| formula | space group | case | functional | remark | result |
|---|---|---|---|---|---|
| [RuCl₂(CO)₃]2–purge–Si₂H₆–purge sequence for thermal atomic layer deposition of RuSi on RuSi(110) (CsCl prototype, Ru/Si surface termination) | - | doses: 10 Pa for 2 s then 100 Pa for 10 s, with 5 s purges | a mean-field microkinetic model on rev-vdW-DF2 (worse than guessing on published processes) | this model missed its lab check; growth from the precursor alone may be false; the model has no sink for the precursor's carbon, so any that stays limits growth; some by-products' volatility is assumed; unlimited, CVD-like growth from an endless supply of gas, off the film's composition; the amount may depend on the film's assumed reach; the outcome rests on a by-product's vapour pressure, which is very unsure | net Ru growth per cycle at 400 °C 71 atoms/nm²; net Si growth per cycle at 400 °C 110 atoms/nm² |
| BN | F-43m, No. 216 | (111) intrinsic stacking fault, 3% tensile strain normal to the plane, including the work done against the constant normal stress, periodic repeat of 49 Å | HSE06 on r2SCAN geometries | not checked against measurements; a shift away from the gap comes only from the repetition | calculated band-gap shrinkage -0.002 eV; VBM shift relative to the perfect crystal 0.034 eV; conduction-band-edge shift with respect to the defect-free crystal, ΔE_CBM 0.036 eV |
| hydroxyl-terminated hexagonal La₂O₃(0001) with a surface OH density of 10.0 nm⁻² | - | S atom (in C2H5S; bonded to C, and to 2 La of the surface; accepting an H bond from O) of the adsorbed product of the step OH* + EtSH → SEt* + H2O, adsorption density 0.83 nm⁻² | HSE06 ΔSCF on r2SCAN+rVV10 geometries | not checked against measurements; one of several forms of this termination; the surface is metastable, as it has a lower form; the product may have lower forms; a little less sure, as it converged slowly | S 2p3/2 core-level shift (CLS) referenced to S bonded to H and C in gas-phase C2H5SH -4.15 eV |
| gaseous NMe2Pr | - | name: N,N-dimethylpropylamine | r2SCAN-D4//ωB97X-D3(BJ) | this method's mean absolute error is over its lab check's limit | VIE 8.01 eV |
| Y₂Ni₁₂As₇ | P-6, No. 174 | crystal structure from r2SCAN | LAK + Boltzmann transport with a constant mean free path | the same calculation in r2SCAN missed its lab check; so anisotropic that a polycrystal's value can lie far from the mean | apparent carrier concentration from the magnitude of the mean Hall coefficient at 295 K 0.788 ×10²² cm⁻³; carrier Hall mobility normalised to a mean free path of 1 nm at 295 K 2.89 cm2/V·s |
| amorphous In-Zn-O with In:Zn = 5:1 | - | In atom (bonded to 6 O; 3.99 Å from the defect) at an O vacancy holding one H (charge +1; as H on metal; the missing O was bonded to 4 In; nearest metals In at 2.2 Å, In at 2.3 Å, In at 2.5 Å, In at 2.7 Å and Zn at 2.9 Å) | DFT (r2SCAN) | not checked against measurements; a learned potential made the glass; without the cell's charged background, about 0.2 eV higher per unit of positive charge; with the core hole its sign may differ | initial-state In 1s core-level binding energy shift relative to the In average in the defect-free film 0.00 eV; In 1s BE shift (initial state only, same atom, defective minus pristine) -0.15 eV |
| Ni-doped tetragonal (P42/nmc) ZrO₂ with Ni on 3.12% of cation sites and compensating vacancies on 1.56% of O sites | - | stress-free, Zr₃₁NiO₆₃ SQS supercell, one configuration | r2SCAN+rVV10 | - | mass density 6.050 g/cc; effective polar phonon wavenumber 213 cm-1 |
| a free-standing (011) film of 8 cation layers cut from polar orthorhombic (Pca21) Hf0.5Zr0.5O2 | - | polar axis c, Hf and Zr in alternate planes, with 1 × (O replaced by NH) on each face per 37 Å² cell, faces named by its polarization as cut | LDA on r2SCAN+rVV10 geometries | not checked against measurements; the film left that phase as it relaxed, and what it became depends on the search; sensitive to the arrangement of H | E_vac at the face with positive polarisation charge referenced to E_vac at the face with negative polarisation charge -0.03 eV |
| Bi/m-HfO₂(-111) (single adatom, clean surface) | - | adsorbed without reacting with the surface | rev-vdW-DF2 | the same calculation in r2SCAN+rVV10 missed its lab check | energy required to remove the adatom from the surface to vacuum as a free atom 1.07 eV |
| α-quartz SiO2 | P3221 | S on O's site next to interstitial O, charge 0 | DFT (r2SCAN) | - | 3-atom average of the O net atomic charge (Bader) at 3.1 Å from the defect center -1.61 e; 2-atom average of the O net atomic charge (Bader) at 3.2 Å from the defect center -1.62 e; Bader atomic charge at a single O site (distance to defect centre: 3.5 Å) -1.62 e; 2-atom average of the Si net atomic charge (Bader) at 3.5 Å from the defect center 3.23 e; 2-atom average of the O net atomic charge (Bader) at 3.8 Å from the defect center -1.62 e |
| Mo((CH3)3CN) adsorbed on Si-terminated tetragonal MoSi2(112) | - | - | rev-vdW-DF2 | - | net adsorbate charge (Bader partitioning of the electron density) -0.64 e; Δφ on adsorption at 1.24 nm² per adsorbate -0.51 eV; ω_max of the adsorbate (harmonic) 3015 cm-1 |
| SiH2(NMe2)2 adsorbed on bare C54-TiSi2(001) | - | molecular adsorption, coverage 0.64 nm⁻² | optB88-vdW | the thin slab distorts; the surface is metastable, as it has a lower form | shortest bond from adsorbate N to surface Ti 2.20 angstrom |
| reaction HNSi(g) → NH(g) + Si(g) | - | parent molecule: iminosilylene | PBE0-D3(BJ)//ωB97X-D3(BJ) | not checked against measurements | dissociation energy at 0 K 6.25 eV |
| gaseous CCl2I | - | name: dichloroiodomethyl radical | ωB97M-V without VV10//ωB97X-D3(BJ) | not checked against measurements | α_iso (static, electronic) 11.3 Å^3 |
| anatase TiO₂(101) after fluorination to 10.3 F nm⁻² | - | top Ti atom (originally bonded to 4 O and 2 F) carrying 4 Cl (the surface has 4 F fewer), in-plane supercell area: 1.16 nm2 | r2SCAN+rVV10 | a state may be metastable | QTAIM charge of the Ti atom 2.14 e; total ligand charge from Bader analysis -2.21 e; displacement of the Ti atom toward the vacuum 2.08 angstrom; shortest titanium–surface bond length 1.80 angstrom; remaining surface coordination of the Ti atom, ligands excluded 1 |
| C | Fd-3m, No. 227 | carbon recoil atom, PKA bonded to 4 C, 184-atom supercell, T = 0 K, recoil about 3° off [111] and 3° from the direction to a bonded neighbor, impact parameter 0.1 Å with the C atom 1.5 Å ahead, single trajectory at a PKA energy of 35.7 eV | r2SCAN molecular dynamics | - | instantaneous KE of the primary recoil (t = 23.73 fs) 1.91 eV; instantaneous KE of the primary recoil (t = 35.57 fs) 1.25 eV; instantaneous KE of the primary recoil (t = 54.54 fs) 0.26 eV; instantaneous KE of the primary recoil (t = 81.93 fs) 0.27 eV; instantaneous KE of the primary recoil (t = 121.56 fs) 0.04 eV |